Simulation summary

Q: What does DFT (r2SCAN) give for Ni2PdAl2 (space group I4/mmm)?
A: The density is 7.43 g/cm³, the energy above competing phases is 44 meV/atom, the cohesive energy is 4.75 eV/atom and the states at Fermi level is 0.39 per eV per atom.

Q: What does DFT (r2SCAN) give for B4ThV (space group Pbam, No. 55)?
A: The density is 8.19 g/cm³, the energy above competing phases is -3 meV/atom, the cohesive energy is 6.61 eV/atom and the states at Fermi level is 0.09 per eV per atom.